| compound | space group | functional | remark | energy of mixing from MgZn2Se2Te and MgCd2Se2Te in the Cm structure [meV/atom] |
|---|---|---|---|---|
| Mg2ZnCd3Se4Te2 | P1, triclinic | optB88-vdW | doubtful: it includes the strain energy of another functional's geometry | 0.996 |